First-principles data

Calculations on the band of the symmetric N-H stretch of weakly hydrogen-bonded NH2 bonded to Si (one mode per cell) at the reacting site after the step N-H* + Hf(NMe2)4 → N-Hf(NMe2)3* + HNMe2 on amorphous Si3N4 with 4.3 NH2/nm² and 4.3 NH/nm² (computational cell 1.2 nm² in area) with r2SCAN+rVV10 (remark: such values missed their lab check in r2SCAN+rVV10; one small patch, and a learned potential made the glass; the product may have lower forms) yield a harmonic wavenumber of 3462 cm^-1 and a harmonic freq. (deuterated, H → D) of 2503 cm^-1. With r2SCAN+rVV10, we obtain for the band of the Mo-O stretch of O bonded to Mo (one mode per cell) at the reacting site after the step MoO2Cl* → MoO2* + Cl* (earlier: MoO2Cl2 dissociates at its bond to Cl) on bare TiO2(101) (anatase) (computational cell 1.2 nm² in area) (remark: such values missed their lab check in r2SCAN+rVV10; the product may have lower forms) a harmonic wavenumber of 1036 cm^-1. With rev-vdW-DF2, we obtain for the band of the bend of OH bonded to Si (mixed with the Si-O stretch of OH bonded to Si; motion of the slab's own bonds; one mode per cell) at the reacting site after the step O-H* + SiHCl3 → O-SiHCl2* + HCl on OH-terminated amorphous SiO2 (4.1 OH nm⁻²) (computational cell 1.5 nm² in area) (remark: such values missed their lab check in r2SCAN+rVV10; one small patch, and a learned potential made the glass; the product may have lower forms) a harmonic wavenumber of 882 cm^-1. Calculations on the Ti_Hf–S_O complex in baddeleyite-type HfO2 (charge +4, at a 3-fold site of O, C1 symmetry, local vibrational mode: the highest of 2, mainly a stretch of O-S) with HSE06 at r2SCAN's lattice (remark: its lab check passed, but had no case like this) yield a harmonic wavenumber of 966 cm^-1. Calculations on the band of the bend of IrH bonded to 9 Ir and Si (mixed with the Si-Cl stretch of Cl bonded to Ir and Si; the lower in wavenumber of 2 such; one mode per cell) at the reacting site before the step SiH2Cl* → SiH2* + Cl* (earlier: SiH2Cl2 dissociates at its bond to Cl) on bare Ir(111) (1.0 nm² cell) with PBEsol (remark: such values missed their lab check in r2SCAN+rVV10; one H had left the Si atom beforehand, which the equation doesn't show) yield a harmonic wavenumber of 332 cm^-1. Calculations on the band of the wag of GeH2 bonded to Ge (mixed with the rock of GeH2 bonded to Ge; the lower in wavenumber of 2 such; one mode per cell) at the reacting site after the step Ge2H6(g) → Ge2H5* + H* (at the two atoms of one dimer (bare Si and bare Ge)) on bare silicon (001) surface with a 2×1 reconstruction (computational cell 2.4 nm² in area) with PBEsol (remark: the product may have lower forms) yield a harmonic wavenumber of 469 cm^-1. Calculations on S on P's site next to interstitial H in zinc-blende InP (F-43m) (charge 0, C3v symmetry, further mode above the host's phonon bands: the 3rd highest of 3, largest on a P with 4 In and 1 H as neighbours) with r2SCAN (remark: the structure may be metastable in r2SCAN) yield a harmonic wavenumber of 351 cm^-1. With HSE06, we obtain for N on S's site next to Ta on W's site in 2H-WS2 (P63/mmc) (2H polytype, at the measured lattice, charge 0, Cs symmetry, local vibrational mode: the 3rd highest of 4) a harmonic wavenumber of 585 cm^-1. Calculations on the Zn_Ga–Si_Ga complex in beta-Ga2O3 (charge 0, at a 4-fold site of Ga, C1 symmetry, local vibrational mode: the highest of 4, mainly a stretch of O-Si) with r2SCAN (remark: its lab check passed, but had no case like this) yield a harmonic wavenumber of 936 cm^-1, a wavenumber ν̃ in the harmonic approximation (Si-30 replacing Si-28 on the defect's Si site) of 924 cm^-1 and a harmonic vibrational frequency with ¹⁸O substituted for ¹⁶O at an O site 1.62 Å from the defect Si atom of 908 cm^-1. Calculations on the O_C–B_Si complex in 3C-SiC (3C polytype, charge +1, C3v symmetry, local vibrational mode: the only one, mostly of atoms other than the defect's B and O, 2-fold degenerate, in a phonon gap) with PBEsol at r2SCAN's lattice (remark: its lab check passed, but had no case like this) yield a harmonic wavenumber of 692 cm^-1. Calculations on the band of the Ga-O stretch of O bonded to Ga and W (mixed with the W-O stretch of O bonded to Ga and W; one mode per cell) at the reacting site after the step O-H* + O-WF5* → (O)2WF4* + HF (earlier: WF6 binds at O-H and loses F as HF) on OH-terminated amorphous InGaZnO4 (6.9 OH nm⁻²) (computational cell 1.2 nm² in area) with PBEsol (remark: such values missed their lab check in r2SCAN+rVV10; one small patch, and a learned potential made the glass; the product may have lower forms) yield a harmonic wavenumber of 479 cm^-1. With r2SCAN, we obtain for Sn on C's site next to interstitial C in C (Fd-3m) (charge -2, Cs symmetry, local vibrational mode: the 6th highest of 6 found about its light atoms, mostly of atoms other than the defect's C) (remark: the defect has a further local mode, which wasn't calculated) a harmonic wavenumber of 1398 cm^-1. With r2SCAN+rVV10, we obtain for the band of the Ge-H stretch of GeH bonded to Ge and two Si (one mode per cell) at the reacting site after the step O-H* + SiMe3(NMe2) → O-SiMe3* + HNMe2 on Si0.5Ge0.5(100) dimer row with OH on Si and H on Ge in every dimer, alternating side to side (computational cell 1.2 nm² in area) (remark: one random arrangement of the alloy; the product may have lower forms) a harmonic wavenumber of 2067 cm^-1, a Morse-corrected vibrational frequency of 1989 cm^-1 and a harmonic freq. (deuterated, H → D) of 1471 cm^-1. Calculations on the F_i–Cd_Ga complex in GaN (charge -1, C1 but nearly Cs symmetry, local vibrational mode: the 3rd highest of 8, mostly of atoms other than the defect's F) with RPBE at r2SCAN's lattice (remark: may lie within the host's longitudinal optical band) yield a harmonic wavenumber of 770 cm^-1. With r2SCAN+rVV10, we obtain for a gain peak (mostly the symmetric C-H stretch of CH3 bonded to Si) in the infrared difference spectrum (after less before, reacting groups only, field normal to the surface, 20 cm-1 line width) of the step SiMe3* → SiMe2* + Me* (earlier: SiMe3(NMe2) dissociates at its bond to NMe2) on bare Al(111) (1.1 nm² cell) (remark: such values missed their lab check in r2SCAN+rVV10; the product may have lower forms) a harmonic wavenumber of 2986 cm^-1. Calculations on the Si_Hf–F_O complex in ordered Hf0.5Zr0.5O2 (Pc) (polar orthorhombic phase, Hf and Zr in alternate (001) planes, charge +1, at a 3-fold site of O, C1 symmetry, local vibrational mode: the highest of 3) with HSE06 at r2SCAN's lattice (remark: its lab check passed, but had no case like this) yield a harmonic wavenumber of 987 cm^-1. With r2SCAN+rVV10, we obtain for a loss peak (mostly the umbrella of CH3 bonded to Si) in the infrared difference spectrum (after less before, reacting groups only, field normal to the surface, 20 cm-1 line width) of the step Cl* + SiMe3* → SiMe3Cl (earlier: SiMe3Cl dissociates at its bond to Cl) on clean Ru(0001) surface (computational cell 1.0 nm² in area) (remark: such values missed their lab check in r2SCAN+rVV10; the product may have lower forms) a harmonic wavenumber of 1238 cm^-1. With HSE06, we obtain for the N_Ge–N_Ge complex in Ge (at the measured lattice, charge 0, D3d symmetry, local vibrational mode: the highest of 3, shared by the defect's N and N, 2-fold degenerate) (remark: the cell may be too small) a harmonic mode frequency ω (64-site supercell, Brillouin zone sampled at one point) of 598 cm^-1. Calculations on Si on Ga's site next to Si on Ga's site in zinc-blende GaP (F-43m) (charge +1, C2v symmetry, local vibrational mode: the 5th highest of 6) with r2SCAN (remark: a nearby empty level may soften the modes too much; may lie within the host's longitudinal optical band) yield a harmonic wavenumber of 406 cm^-1. With r2SCAN+rVV10, we obtain for the band of the antisymmetric C-H stretch of CH3 bonded to Ga and Mo (one mode per cell) at the reacting site after the step GaMe3 → GaMe2* + Me* on clean Mo(110) surface (computational cell 1.1 nm² in area) (remark: such values missed their lab check in r2SCAN+rVV10; the product may have lower forms) a harmonic wavenumber of 3102 cm^-1, a Morse-corrected vibrational frequency of 2971 cm^-1 and a harmonic freq. (deuterated, H → D) of 2299 cm^-1. With HSE06 at r2SCAN's lattice, we obtain for the Si_Y–Al_Y complex in cubic Y2O3 (charge +1, C1 symmetry, local vibrational mode: the highest of 5, mainly a stretch of O-Si) (remark: its lab check passed, but had no case like this) a harmonic wavenumber of 839 cm^-1. Calculations on the Si_Zr–Ca_Zr complex in monoclinic ZrO2 (P2_1/c) (charge -2, C1 symmetry, local vibrational mode: the 3rd highest of 3) with RPBE at r2SCAN's lattice (remark: its lab check passed, but had no case like this; may lie within the host's longitudinal optical band) yield a harmonic wavenumber of 804 cm^-1. Calculations on the Si_B–C_As complex in c-BAs (charge 0, C3v symmetry, local vibrational mode: the highest of 9) with HSE06 at r2SCAN's lattice yield a harmonic mode frequency ω (64-site supercell, Brillouin zone sampled at one point) of 781 cm^-1. With PBEsol at r2SCAN's lattice, we obtain for the O_i–Si_Al complex in alpha-Al2O3 (charge -1, C1 symmetry, local vibrational mode: the 2nd highest of 2, mostly of atoms other than the defect's Si and O) (remark: its lab check passed, but had no case like this) a harmonic mode frequency ω (80-site supercell, Brillouin zone sampled at one point) of 943 cm^-1.